First-principles data

Si-site P complexed with H in the vicinity of the Si(001)–Si4O5N2 interface, in the silicon, 3.5 Å away from interface 1
functional: TASK
remark: one site in one model; its depth differs with its charge; the same calculation in HSE06 missed its lab check
E_t − E_v (+2/0), Si: 0.08 eV

near-interface Si dangling bond (back bonds to two Si, one O) with S added, HfO2/SiO2 on Si(001), interface 1 (SiO2 on the upper Si(001) face), 0.6 Å into the Si
functional: DFT (r2SCAN)
remark: one site in one model; one charge is only metastable; a lower structure may be missing; the passivant also bonds to other atoms; a nearby site is lower; a lower state of another sort isn't counted; its rebonding leaves an atom further out short of a bond; the same calculation in HSE06 missed its lab check
E_t − E_v (+1/0), Si: -0.75 eV

an O vacancy near the interface of Hf0.5Zr0.5O2/SiO2 on Si(001), 2.6 Å into the amorphous SiO2 from interface 4, the lower (001) face of Si against SiO2, at a site bonded to 2 Si
functional: TASK
remark: one site in one model; one charge is only metastable; includes a wider rearrangement of the stack; not converged with the cell's size; the same calculation in HSE06 missed its lab check
E_t − E_v (+1/0), Si: -0.58 eV

O vacancy with added 2 H near the interface of SiO2 on Si(001) (model 2), within non-crystalline SiO2, 1.4 Å from interface no. 1
functional: TASK
remark: one site in one model; a metastable level in HSE06; the passivant doesn't stay bonded at the defect; the same calculation in HSE06 missed its lab check
E_t − E_v (+2/+1), Si: 0.14 eV

vacant O site near the interface of the ZrO2/SiO2 stack on the (001) face of Si, interface 3 (2nd SiO2/ZrO2) + 2.8 Å into a-ZrO2, site with 4 bonded Zr
functional: TASK
remark: one site in one model; the glass itself may hold the carrier; the defect moves or rebonds away from this site; a lower structure may be missing; the same calculation in HSE06 missed its lab check
E_t − E_v (+2/0), Si: 0.56 eV

an N vacancy with added O near the interface of Si2N2O on Si(001), 0.2 Å into the Si from interface 1
functional: HISS
remark: one site in one model; one charge is only metastable; includes a wider rearrangement of the stack; the same calculation in HSE06 missed its lab check
E_t − E_v (0/-1), Si: 1.52 eV

Hf_Si point defect near the HfO2/Si(001) interface, interface 2: lower (001) Si face in contact with HfO2, site 0.4 Å inside a-HfO2, coordinated by 2 O + 2 Si
functional: hybrid DFT (HSE06)
remark: one site in one model; includes a wider rearrangement of the stack; this method missed its lab check
E_t − E_v (+1/0), Si: 0.40 eV
energy from the +1/0 defect level up to the conduction band minimum of silicon: 0.73 eV
ε(+1/0) − E_VBM, a-HfO2: 3.25 eV
CTL (+1/0) depth below the a-HfO2 CBM: 2.30 eV

interstitial hydrogen near the interface between Si3N4 and Si(111), 0.6 Å from interface 1 in a-Si3N4, bonded to 1 N for q = +1 and to 1 Si for q = -1
functional: DFT (r2SCAN)
remark: one site in one model; one charge is only metastable; the same calculation in HSE06 missed its lab check
E_t − E_v (+1/-1), Si: 0.78 eV

Si vacancy defect near the (001) Si/Al2O3 interface, 0.4 Å into the Si from interface 2, the lower (001) face of Si against Al2O3, at a site bonded to 2 O + 2 Si
functional: HISS
remark: one site in one model; includes a wider rearrangement of the stack; not converged with the cell's size; the same calculation in HSE06 missed its lab check
E_t − E_v (0/-1), Si: 0.67 eV
E_t − E_v (-1/-2), Si: 1.22 eV